According to DFT (r2SCAN), Cs₈Hg₇NiH₈F₄₈ in No. 8 has a volume of 16.3 Å³ per atom.
According to DFT (r2SCAN), Ba₄TiN₄ in No. 2 has a shear modulus of 18 GPa and a Young's modulus of 48 GPa.
According to RPBE, a Zr₆AlN(32̄1̄2) slab in No. 148 has an adsorption energy of H by RPBE of -0.841 eV.
At the HSE06+D3 level, MgZn₄O₅ in No. 156 shows a formation energy of -1.79 eV per atom.
According to r2SCAN+rVV10, a neutral Se vacancy (VSe) in LiSbSe₂ in No. 15 has a change of the net moment by a vacancy of 0.00 μB.
According to DFT (r2SCAN), CrRu₃ in No. 194 has a formation energy of 0.04 eV per atom.
According to HSEsol, Tl₃HgBr₅ in No. 140 has a formation energy of -0.77 eV per atom.
At the DFT (r2SCAN) level, ErCoGa in Pnma shows a formation energy of -0.49 eV per atom.
At the DFT (r2SCAN) level, CuIn₂AsS₂ in No. 119 shows a formation energy of -0.52 eV per atom.
According to DFT (r2SCAN), a TmPdGa₅(112) slab in No. 123 has a surface energy of 0.92 J/m².
At the an optimally tuned hybrid (PBE-based) level, BiBO3 in P21/c shows a tuned share of exact exchange at short range of 26.9 % and a spread of the Wannier function that it's tuned on of 0.92 Å².
According to DFT (r2SCAN), a LaRu₄B₄(100) slab in No. 86 has a work function of 3.24 eV.